Calculated properties

At the HSE06 level, RaSnO3 (P63/mmc) shows a computed direct gap Eg^dir of 3.33 eV and a computed SOC-corrected band gap of 3.26 eV. At the r2SCAN level, pyrochlore Lu2Ge2O7 (Fd-3m) shows an E_form of -2.82 eV/atom. At the r2SCAN level, Co3IrSi8 (No. 221) shows a computed band gap of 0.00 eV. According to r2SCAN, a (102)-oriented surface of LiGdGeSiN4 (No. 82) has a surface energy γ of 1.83 J m-2.